Computed values

Within RPBE ΔSCF on r2SCAN+rVV10 geometries, a P atom (bonded to 4 W of the surface) of reacted PCl3 (split into P (on W) and 3 × Cl (on W)) on bare W(110) surface (θ = 0.88 nm⁻²) (remark: its lab check passed, but had no case like this; other products may be lower) is found to have a BE(P 2p3/2) relative to the Fermi edge with single-line experimental calibration of 128.26 eV.
Within PBEsol ΔSCF on r2SCAN+rVV10 geometries, a P atom (in Cl2P; bonded to 2 Cl, and to O of the surface) of reacted PCl3 (split into Cl2P (on Hf and O) and Cl (on Hf)) on hydroxylated m-HfO2(-111) with terminal and bridging OH coverages of 2.3 and 2.3 nm⁻² (θ = 0.76 nm⁻²) (remark: its lab check passed, but had no case like this; other products may be lower) is found to have a P 2p3/2 core-level binding energy (CLBE, from the surface's pre-adsorption vacuum level, aligned to one measured peak) of 137.68 eV.